First-principles data

gallium zinc oxide (amorphous, 5 Ga per 1 Zn), Ga atom (with a share of the trapped electrons; neighbours O at 1.84, 1.87 and 1.98 Å; nearest metal Ga at 2.43 Å; 1.54 Å from the defect) at an O vacancy holding one H (charge -1; as H on metal; the missing O was bonded to 3 Ga; nearest metals Ga at 1.5 Å, Ga at 1.5 Å, Ga at 1.8 Å, Ga at 3.3 Å and Ga at 3.5 Å) by LAK on r2SCAN geometries (remark: such values missed their lab check; a learned potential made the glass; metals trap two of the electrons) -> quadrupole interaction constant C_Q of the ⁷¹Ga nucleus 21.2 MHz, quadrupolar asymmetry parameter ηQ 0.79
amorphous In-Ga-Zn oxide (In:Ga:Zn = 1:3:6), Ga atom (bonded to 4 O at 1.83 to 1.93 Å), defect-free, quenched sample 5 by LAK on r2SCAN geometries (remark: such values missed their lab check; a learned potential made the glass; the sign means little, as η is near 1) -> quadrupole interaction constant C_Q of the ⁷¹Ga nucleus 10.0 MHz
gallium zinc oxide (amorphous, 2 Ga per 1 Zn), Ga atom (bonded to 4 O and 1 H; to 4 O without the defect; 1.79 Å from the defect) at interstitial H (charge -1; as H on metal; nearest metals Zn at 1.6 Å, Ga at 1.8 Å, Ga at 2.9 Å, Zn at 3.1 Å and Zn at 3.2 Å) by HSE06 on r2SCAN geometries (remark: such values missed their lab check; a learned potential made the glass; usually not the lowest form at this charge; the sign means little, as η is near 1) -> quadrupole interaction constant C_Q of the ⁷¹Ga nucleus 11.5 MHz
a-InGaZnO (In:Ga:Zn = 2:1:1), Ga atom (bonded to 4 O; 3.10 Å from the defect) at interstitial H (charge +1; as a hydroxyl; nearest metals Ga at 2.3 Å, In at 2.6 Å, In at 2.8 Å, Ga at 3.1 Å and In at 3.2 Å) by LAK on r2SCAN geometries (remark: such values missed their lab check; a learned potential made the glass; includes a lasting rearrangement of the glass) -> quadrupole interaction constant C_Q of the ⁷¹Ga nucleus -9.8 MHz
a-InGaZnO (In:Ga:Zn = 3:2:1), Ga atom (bonded to 4 O at 1.81 to 1.90 Å), quenched structure 7, no defects by r2SCAN with semicore states (remark: such values missed their lab check; a learned potential made the glass; the sign means little, as η is near 1) -> quadrupole interaction constant C_Q of the ⁷¹Ga nucleus 14.0 MHz
amorphous In-Ga oxide (In:Ga = 2:1), Ga atom (bonded to 5 O at 1.86 to 2.08 Å) (the lower in coupling of 2 such), defect-free, quenched sample 4 by LAK on r2SCAN geometries (remark: such values missed their lab check; a learned potential made the glass) -> quadrupole interaction constant C_Q of the ⁷¹Ga nucleus -25.4 MHz
indium gallium oxide (amorphous, 1 In per 5 Ga), Ga atom (bonded to 4 O; 3.20 Å from the defect) at interstitial H (charge -1; as a hydroxyl; nearest metals Ga at 2.6 Å, Ga at 2.6 Å, Ga at 2.8 Å, Ga at 2.8 Å and In at 3.0 Å) by DFT-r2SCAN (remark: such values missed their lab check; a learned potential made the glass; the structure isn't a minimum in HSE06; metals trap two of the electrons, and in HSE06 such forms are almost never as stable as charge +1; includes a lasting rearrangement of the glass) -> quadrupole interaction constant C_Q of the ⁷¹Ga nucleus -16.7 MHz, quadrupolar asymmetry parameter ηQ 0.24
indium gallium oxide (amorphous, 1 In per 2 Ga), Ga atom (bonded to 5 O; 3.36 Å from the defect) at an O vacancy (charge +2; the missing O was bonded to 2 In and 1 Ga; nearest metals Ga at 2.0 Å, In at 2.1 Å, In at 2.5 Å, In at 3.0 Å and In at 3.2 Å) by LAK on r2SCAN geometries (remark: such values missed their lab check; a learned potential made the glass) -> quadrupole interaction constant C_Q of the ⁷¹Ga nucleus 25.3 MHz
a-InGaZnO (In:Ga:Zn = 1:2:1), Ga atom (neighbours O at 1.90, 1.92, 1.99 and 2.01 Å; H at 1.63 Å; nearest metal Ga at 2.84 Å; 1.63 Å from the defect) at interstitial H (charge -1; as H on metal; nearest metals Ga at 1.6 Å, Ga at 1.8 Å, Ga at 2.8 Å, In at 3.0 Å and Ga at 3.2 Å) by HSE06 on r2SCAN geometries (remark: such values missed their lab check; a learned potential made the glass; usually not the lowest form at this charge) -> quadrupole interaction constant C_Q of the ⁷¹Ga nucleus 14.1 MHz, quadrupolar asymmetry parameter ηQ 0.20
a-InGaZnO (In:Ga:Zn = 2:3:1), Ga atom (bonded to 5 O; 3.77 Å from the defect) at an O vacancy holding one H (charge +1; as H on metal; the missing O was bonded to 1 In and 2 Ga; nearest metals Ga at 1.8 Å, In at 2.2 Å, Ga at 2.5 Å, Ga at 3.4 Å and Ga at 3.8 Å) by HSE06 on r2SCAN geometries (remark: such values missed their lab check; a learned potential made the glass) -> quadrupole interaction constant C_Q of the ⁷¹Ga nucleus -36.3 MHz
amorphous In-Ga-Zn oxide (In:Ga:Zn = 1:4:1), Ga atom (bonded to 4 O at 1.84 to 1.89 Å) (the higher in coupling of 2 such), defect-free, quenched sample 3 by LAK on r2SCAN geometries (remark: such values missed their lab check; a learned potential made the glass) -> quadrupole interaction constant C_Q of the ⁷¹Ga nucleus 13.3 MHz
Ga2O3 in the amorphous phase, Ga atom (bonded to 4 O; to 5 O without the defect; 2.37 Å from the defect) at an O vacancy (charge +2; the missing O was bonded to 4 Ga; nearest metals Ga at 2.1 Å, Ga at 2.1 Å, Ga at 2.3 Å, Ga at 2.4 Å and Ga at 3.1 Å) by HSE06 on r2SCAN geometries (remark: such values missed their lab check; a learned potential made the glass) -> quadrupole interaction constant C_Q of the ⁷¹Ga nucleus -11.7 MHz